First-principles data

When V5Ru (Cmmm) (-0.75% biaxial strain in the (100) plane) is calculated with HSE06 hybrid DFT (remark: without LO-TO splitting), the highest-frequency Γ mode without LO–TO splitting is 327 cm-1. We ran SevenNet-l3i5 (machine-learned potential) on Y3Se2SF3 (R32) and found that its Hill-averaged shear modulus GH is 40.62 GPa, its VRH Young's modulus is 106.4 GPa, its ω_max(Γ) of the simulation cell is 333.6 cm-1, its enthalpy of mixing ΔH_mix from the P-6m2 end members YSeF and YSF is 6.938 meV per atom, its polycrystalline Poisson's ratio ν (Hill average) is 0.310 and its speed of sound (longitudinal, polycrystalline) is 5.290 km/s.